beta-BiI was studied in r2SCAN+rVV10, where its vibrational free energy F$_{vib}$ at T = 50 K equals 11 meV per atom, its vibrational free energy F$_{vib}$ at T = 100 K equals -1 meV per atom, its vibrational free energy F$_{vib}$ at T = 200 K equals -40 meV per atom, its vibrational free energy F$_{vib}$ at T = 298 K equals -90 meV per atom, its vibrational free energy F$_{vib}$ at T = 600 K equals -291 meV per atom and its vibrational free energy F$_{vib}$ at T = 1000 K equals -618 meV per atom. Free holes in rhombohedral Se2 Tl1 Tm1 [No. 166] was studied in HSE06, where its thermopower at 300 K for a doping level of 1e+18 cm⁻³ equals 334 μV/K, its thermopower at 300 K for a doping level of 1e+19 cm⁻³ equals 153 μV/K and its thermopower at 300 K for a doping level of 1e+20 cm⁻³ equals 43 μV/K. Within PBEsol, hexagonal Mn6 Sn6 Y1 [No. 191] is found to have a minority-spin electron-phonon coupling constant λ of 0.24 and a minority-spin transport electron-phonon coupling constant of 0.25. Within r2SCAN, Ca2GaGeN [P21/m] (at 300 K) is found to have a lattice thermal conductivity of 3.6 W/(m K), an isotopically pure lattice thermal conductivity of 3.7 W/(m K), a κ$_{lat}$ (grain size 100 nm) of 2.3 W/(m K), a thermal diffusivity due to phonons of 2.0 mm²/s, a heat capacity at constant volume (C$_{v}$) of 1.84 MJ/(m³ K) and a heat-capacity-weighted mean anharmonic linewidth relative to frequency (%) of 2.3. CoAlCr4S8 [F-43m] was studied in r2SCAN and HSE06 (remark: signs depend on the cell's orientation), where its piezoelectric strain constant d14 equals -3.4 pC/N. Li3Y3HfS8 [R-3m] was studied in r2SCAN, where its u$_{rms}$ of S along c at 298 K equals 0.096 Å and its square root of the mean-square displacement (MSD) of S along an axis normal to c at 298 K equals 0.090 Å. Holes in BaBi2O4 [R-3m] was studied in r2SCAN with spin–orbit coupling, where its maximum PF/τ at 300 K equals 19 ×10¹⁰ W/(m K² s), its maximum PF/τ at 600 K equals 36 ×10¹⁰ W/(m K² s) and its maximum PF/τ at 900 K equals 48 ×10¹⁰ W/(m K² s). Within r2SCAN+rVV10, orthorhombic Co1 Cs1 Sc1 Se3 [No. 63] is found to have a highest phonon frequency ω$_{max}$ of 283 cm^-1, a highest zone-center longitudinal optical phonon frequency of 282 cm^-1, a ⟨ω$_{ph}$⟩ of 141 cm^-1, a first-moment Debye temperature of 271 K, a widest phononic band gap of 0 cm^-1 and an E$_{ZPE}$ of 26.3 meV per atom. Within r2SCAN, NiPtSi2 [P21/m] is found to have an Eliashberg coupling constant λ of 0.43, a percentage of the electron-phonon coupling constant λ from the three lowest branches of 20 %, a superconducting transition temperature of 0.54 K, a T$_{c}$ (anisotropic) of 0.63 K, a McMillan T$_{c}$ of 0.65 K and a superconducting transition temperature from the Allen–Dynes formula of 0.66 K. Within r2SCAN, orthorhombic Cu2 Mn1 Se4 Si1 [No. 31] is found to have a vibrational free energy F$_{vib}$ at T = 50 K of 31 meV per atom, a vibrational free energy F$_{vib}$ at T = 100 K of 26 meV per atom, a vibrational free energy F$_{vib}$ at T = 200 K of 5 meV per atom, a vibrational free energy F$_{vib}$ at T = 298 K of -26 meV per atom, a vibrational free energy F$_{vib}$ at T = 600 K of -166 meV per atom and a vibrational free energy F$_{vib}$ at T = 1000 K of -410 meV per atom. Within r2SCAN+rVV10, orthorhombic As1 B1 Ba3 S7 [No. 62] (at 300 K) is found to have a median mean free path (MFP) of heat-conducting phonons of 9.1 nm, a median group velocity of heat-carrying phonons of 1.8 km s⁻¹ and a median phonon scattering time for heat-carrying modes of 4.6 ps. layered perovskite RbLaTa$_{2}$O$_{7}$ was studied in r2SCAN, where its low-frequency dielectric constant equals 39.3. orthorhombic Ni1 Si1 Te1 [No. 29] (at 300 K) was studied in r2SCAN, where its cubic anharmonicity of the forces at classical thermal amplitudes as a percentage of the harmonic term equals 16, its 4ph percentage of the scattering rate of heat-carrying modes equals 3 and its coherences' conductivity κ$_{C}$ as a percentage of total lattice thermal conductivity equals 1. Within HSE06 with spin–orbit coupling, conduction electrons in arsenopyrite-type RhSb$_{2}$ is found to have a peak thermoelectric power factor per relaxation time at 300 K for a thermopower magnitude of 100 μV/K or more of 20 ×10¹⁰ W/(m K² s). Conduction electrons in orthorhombic Ag3 P1 Se4 [No. 31] was studied in HSE06 with spin–orbit coupling, where its thermopower at 600 K for a doping level of 1e+18 cm⁻³ equals -375 μV/K, its thermopower at 600 K for a doping level of 1e+19 cm⁻³ equals -189 μV/K and its thermopower at 600 K for a doping level of 1e+20 cm⁻³ equals -76 μV/K. triclinic Al2 Fe3 Si3 [No. 2] was studied in r2SCAN with spin–orbit coupling (remark: The undoped crystal's own electrons and holes change the coefficient by 10 μV/K or more up to 10¹⁹ per cm³ at 600 K and up to 10²⁰ at 900 K, and the second set's often at heavier doping and lower temperature too. Those values hang on the gap, and on giving electrons and holes the same relaxation time. HSE06 gives these bands a gap of 1.00 eV), where its undoped electrical conductivity over relaxation time along the best-conducting direction at 300 K equals 0.0023 ×10¹⁸ per Ω m s, its undoped electrical conductivity over relaxation time along the best-conducting direction at 600 K equals 0.34 ×10¹⁸ per Ω m s, its undoped electrical conductivity over relaxation time along the best-conducting direction at 900 K equals 2.0 ×10¹⁸ per Ω m s, its σ$_{2}$/τ (undoped, 300 K) equals 0.0021 ×10¹⁸ per Ω m s, its σ$_{2}$/τ (undoped, 600 K) equals 0.33 ×10¹⁸ per Ω m s and its σ$_{2}$/τ (undoped, 900 K) equals 1.7 ×10¹⁸ per Ω m s. Electrons in C8H4N4O2Pb [C2221] was studied in r2SCAN with spin–orbit coupling (remark: The electrons are so heavy that they may hop rather than move in bands, which the calculation assumes), where its thermopower at 900 K for a doping level of 1e+18 cm⁻³ equals -785 μV/K, its thermopower at 900 K for a doping level of 1e+19 cm⁻³ equals -587 μV/K, its thermopower at 900 K for a doping level of 1e+20 cm⁻³ equals -388 μV/K and its thermopower at 900 K for a doping level of 1e+21 cm⁻³ equals -187 μV/K. Free holes in trigonal Al2 O8 Si2 Sr1 [No. 165] was studied in r2SCAN with spin–orbit coupling, where its thermopower at 300 K for a doping level of 1e+18 cm⁻³ equals 684 μV/K, its thermopower at 300 K for a doping level of 1e+19 cm⁻³ equals 486 μV/K, its thermopower at 300 K for a doping level of 1e+20 cm⁻³ equals 290 μV/K and its thermopower at 300 K for a doping level of 1e+21 cm⁻³ equals 107 μV/K. Within r2SCAN, tetragonal Ca1 Pt1 Si3 [No. 107] is found to have a vibrational free energy F$_{vib}$ at T = 50 K of 40 meV per atom, a vibrational free energy F$_{vib}$ at T = 100 K of 38 meV per atom, a vibrational free energy F$_{vib}$ at T = 200 K of 23 meV per atom, a vibrational free energy F$_{vib}$ at T = 298 K of -1 meV per atom, a vibrational free energy F$_{vib}$ at T = 600 K of -118 meV per atom and a vibrational free energy F$_{vib}$ at T = 1000 K of -330 meV per atom. Within PBEsol with spin–orbit coupling, tetragonal Rh2 Sn2 Sr1 [No. 129] is found to have an Eliashberg coupling constant λ of 0.40, a percentage of the electron-phonon coupling constant λ from the three lowest branches of 40 %, a superconducting transition temperature of 0.16 K, a T$_{c}$ (anisotropic) of 0.19 K, a McMillan T$_{c}$ of 0.19 K and a superconducting transition temperature from the Allen–Dynes formula of 0.19 K. Na5NiO2S [P4/mmm] was studied in r2SCAN, where its shortest Ni–O distance equals 1.76 Å, its shortest Na–O distance equals 2.25 Å and its shortest Na–S distance equals 3.00 Å. Within r2SCAN+rVV10, SnBr2 [Pnma] is found to have an E$_{form}$ of -0.83 eV/atom. In experiments on it, the formation enthalpy is -61.4 kcal/mol (298 K). Within r2SCAN, rhombohedral Cr3 Mg2 Mn1 S8 [No. 166] (at 600 K) (remark: metallic, and in good metals electrons carry most of the heat; the lattice part leaves out scattering by electrons, so may be too high) is found to have an intragrain lattice thermal conductivity along a for a grain size of 100 nm of 3.1 W/(m K), a single-grain lattice thermal conductivity κ$_{l}$ (b axis, 100 nm grain) of 3.1 W/(m K) and a lattice contribution to the thermal conductivity along c within one grain of size 100 nm of 2.3 W/(m K). Within r2SCAN+U, orthorhombic F3 O1 Rb1 V1 [No. 55] is found to have a vibrational free energy F$_{vib}$ at T = 50 K of 52 meV per atom, a vibrational free energy F$_{vib}$ at T = 100 K of 49 meV per atom, a vibrational free energy F$_{vib}$ at T = 200 K of 33 meV per atom, a vibrational free energy F$_{vib}$ at T = 298 K of 9 meV per atom, a vibrational free energy F$_{vib}$ at T = 600 K of -105 meV per atom and a vibrational free energy F$_{vib}$ at T = 1000 K of -313 meV per atom. Free holes in tetragonal Ba2 Bi1 Ca2 O1 Sb1 [No. 107] was studied in HSE06 with spin–orbit coupling, where its thermopower at 900 K for a doping level of 1e+18 cm⁻³ equals 72 μV/K, its thermopower at 900 K for a doping level of 1e+19 cm⁻³ equals 266 μV/K and its thermopower at 900 K for a doping level of 1e+20 cm⁻³ equals 126 μV/K. Within HSE06 with spin–orbit coupling, holes in Sr2NCl [R-3m] (remark: The holes are so heavy that they may hop rather than move in bands, which the calculation assumes) is found to have a maximum PF/τ at 300 K of 15 ×10¹⁰ W/(m K² s), a maximum PF/τ at 600 K of 22 ×10¹⁰ W/(m K² s) and a maximum PF/τ at 900 K of 25 ×10¹⁰ W/(m K² s). monoclinic Ba1 I2 O6 [No. 15] was studied in r2SCAN, where its square root of the a-axis mean-square displacement of O at 298 K equals 0.135 Å, its b-axis RMS displacement of O at 298 K equals 0.151 Å and its u$_{rms}$ of O along c at 298 K equals 0.134 Å. Within r2SCAN+U, trigonal Mn4 O9 Ta2 [No. 165] (at 600 K) is found to have a frequency at which the normalised accumulated lattice thermal conductivity reaches 50% of 57 cm^-1 and a frequency at which the normalised accumulated lattice thermal conductivity reaches 90% of 178 cm^-1. Within r2SCAN, tetragonal Nb4 O6 Sr1 [No. 123] is found to have an ω$_{p}$ of 3.1 eV, a root-mean-square Fermi velocity of 0.47 ×10⁶ m/s, a Fermi-level density of states g(E$_{F}$) summed over spin of 0.21 per eV per atom, an Eliashberg coupling constant λ of 0.35, a transport EPC parameter of 0.37 and a phonon energy at which the cumulative transport electron-phonon coupling reaches half its total of 27 meV. BaAg2SiTe3S [Cm] was studied in r2SCAN with spin–orbit coupling (remark: The undoped crystal's own electrons and holes change the coefficient by 10 μV/K or more up to 10¹⁸ per cm³ at 900 K, and the second set's often at heavier doping and lower temperature too. Those values hang on the gap, and on giving electrons and holes the same relaxation time. r2SCAN usually makes a gap too narrow. HSE06 gives these bands a gap of 1.28 eV), where its 600 K conductivity-to-relaxation-time ratio (undoped) equals 0.00071 ×10¹⁸ per Ω m s and its 900 K conductivity-to-relaxation-time ratio (undoped) equals 0.022 ×10¹⁸ per Ω m s. Within r2SCAN, monoclinic As1 Be1 Ge1 P1 [No. 9] is found to have a specific heat at constant volume at 298 K of 0.436 J/g·K. Holes in monoclinic ZrO2 [P21/c] was studied in r2SCAN with spin–orbit coupling, where its maximum PF/τ at 300 K equals 14 ×10¹⁰ W/(m K² s), its maximum PF/τ at 600 K equals 28 ×10¹⁰ W/(m K² s) and its maximum PF/τ at 900 K equals 40 ×10¹⁰ W/(m K² s).